Simulation summary

r2SCAN run on Al on the Ni site at the (101) twin boundary in MnP-type NiSi, solute at its minimum-energy site, area per solute 1.01 nm² finished: distance from the Al solute to the nearest Ni atom = 2.39 Å, distance from the Al solute to the nearest Si atom = 2.52 Å, Bader charge of the Al solute = 1.92 e, Voronoi polyhedral volume of the Al solute atom = 15.1 Å3
RPBE//rev-vdW-DF2 run on the reaction AlBr2* → AlBr* + Br* on Mo(111) (remark: this method puts whole depositions too far uphill) finished: energy of reaction with all species adsorbed separately = -0.39 eV
transition-state theory on r2SCAN+rVV10 run on clean TiN(100), reaction [C4H9S]* + MoOF4 → F* + [C4H9S]MoOF3* at a full inhibitor layer of butanethiol (bound by BuSH → C4H9S* + ½ H2; 5.6 per nm²), 1.78 nm² surface unit cell, gas-phase pressure of 10 Pa (remark: not checked against measurements; from a constrained structure, not a true saddle; in the adsorbed product the ligand only bridges to the surface; other bonds change too; the reference layer relaxed to a lower form; the top may be a constrained point on the way into the layer; with estimated vibrations) finished: log10(k_−1/s⁻¹) for the reverse step at 400 °C = -2.7
r2SCAN+rVV10 run on Ca_Al at the 180° (11-20) domain wall in wurtzite AlN, inversion boundary with armchair structure, defects carrying charge -1, one in each 107 Å² of the wall plane (remark: not checked against measurements; uncorrected for its images' field, which can attract the wall) finished: energy of attraction between the defect and the domain wall (negative if they repel) = 0.045 eV, defect energy offset between the two domains, magnitude = 0.000 eV
r2SCAN ΔSCF on r2SCAN+rVV10 geometries run on bare RuAl(110), surface Ru atom (bonded to 6 Al and 4 Ru, and to Si of the adsorbate; 0.1 Å above the adsorbate-free surface's top heavy atom; one of 2 alike) beside intact adsorbed SiCl2, coverage 1.00 per nm² (remark: its lab check passed, but had no case like this; its calibration, in a metal, may not carry over; at best metastable, as a reacted form is lower) finished: Ru 3d5/2 binding energy (referenced to the Fermi level, calibrated to one measured line) = 278.78 eV
rev-vdW-DF2 run on in-layer Mo interstitial defect in free-standing ML 2H-MoSe2 (remark: the same atoms are lower as another defect; such values missed their lab check) finished: trap level Et − Ev (+1/0) = 0.32 eV, trap depth Ec − Et (+1/0) = 1.17 eV, position of the +1/0 defect transition level relative to E_vac = -5.21 eV, trap level Et − Ev (0/-1) = 1.47 eV, trap depth Ec − Et (0/-1) = 0.02 eV, position of the 0/-1 defect transition level relative to E_vac = -4.06 eV
harmonic transition-state theory on RPBE//rev-vdW-DF2 run on the reaction SiClCH3* → SiCH3* + Cl* on Si-terminated C49-TiSi2(021) (axes a < c < b) finished: log10 of the forward rate constant in s⁻¹ at 200 °C = 9.6, log10 of the forward rate constant in s⁻¹ at 300 °C = 10.1, log10 of the forward rate constant in s⁻¹ at 400 °C = 10.5, log10 of the reverse rate coefficient in s⁻¹ per surface site at 300 °C, for unit coverages of the reacting species = 5.8
PBE0-D3(BJ) on r2SCAN+rVV10 geometries run on amorphous fluorinated silicon oxide (SiOF) with 7 at.% fluorine (simulation cell Si36F8O68), one Cl2 molecule, min.-energy site, 1 cell, d(center–nearest atom) = 2.92 Å in pristine glass, min. contact d(Cl···O) = 3.16 Å (remark: not checked against measurements; the glass is a bond-switching model) finished: incorporation energy relative to the isolated gas species (negative if bound) = -0.50 eV